Simulation summary

When Ga7AlAs7Sb in R3m is calculated with hybrid DFT (HSE06), the theoretical widest band gap in the vicinity of the Fermi level is 0.524 eV and the theoretical ε(lowest unoccupied) − ε(highest occupied) is 0.524 eV. When the (100) surface of NaPSe3 in P-1 (17.6 Å film) is calculated with DFT (r2SCAN), the mean NN distance is 2.333 Å, the slab thickness d between the centres of the outermost atoms is 16.51 Å and the smallest interatomic separation is 2.118 Å. When trigonal ordered ZnSe0.375Te0.625 in P3m1 is calculated with DFT (PBEsol), the lattice parameter a is 4.171 Å and the lattice constant c is 27.40 Å. We ran r2SCAN+SOC on the (11-20) hexagonal Nb4InC2P surface in P-6m2 (thickness t = 4.8 Å) and found that its E_vac − EF is 3.95 eV.